Computed values

InGa2PAs2 (Imm2), (100) surface, 4.1 Å film | r²SCAN | ionisation energy 5.5 eV
ordered Ga$_{0.8}$Al$_{0.2}$Sb (R3m, rhombohedral), (11-20)-oriented surface, slab thickness = 4.4 Å | PBEsol+D3 | ionisation energy 4.8 eV